Simulation summary

Q: What does r2SCAN+rVV10 give for the reaction Si-O + HF → Si-F + H-O of one molecule with one Si-O bond in amorphous SiOCN (hydrogen content 11 at.%, cell composition Si40O40N18C10H14) (single typical site: bond length 1.62 Å, Si under attack with 3 O and 1 N neighbors, departing O with 2 Si neighbors and a bond angle of 120°) (remark: the glass is a bond-switching model)?
A: The computed E_LUMO − E_HOMO at Γ for the starting cell without the molecule is 4.89 eV and the computed band gap E_g of the simulation cell (Γ point, pre-reactive complex) is 4.87 eV.

Task: estimate the PBE0-D3(BJ) on r2SCAN+rVV10 geometries result for the reaction Si-Si + HF → Si-F + H-Si of one molecule with one Si-Si bond in a-SiOₓ (x = 1.5, Si44O66 model) (one 2.33 Å bond screened for low saddle-point energy, nearest neighbours 2 O plus 2 Si for the attacked Si and 2 O plus 2 Si for the leaving Si, whose remaining bonds lie 101°, 111° and 122° from this one) (remark: the glass is a bond-switching model).
Answer: computed E_LUMO − E_HOMO at Γ for the starting cell without the molecule 4.58 eV, computed band gap E_g of the simulation cell (Γ point, pre-reactive complex) 4.63 eV and computed band gap E_g of the simulation cell (Γ point, product) 4.89 eV